With r²SCAN, we obtain for La4AsTe3 [R-3m] a computed band gap of 0.0 eV. With r²SCAN, we obtain for lead at the gallium position (PbGa) in Ca₃GaO [Pm3̄m] (1 in 7) a lattice constant a of 4.779 Å, a mean distance from the doped site to its 12 nearest neighbours of 3.399 Å and a change in volume per atom of 0.574 %.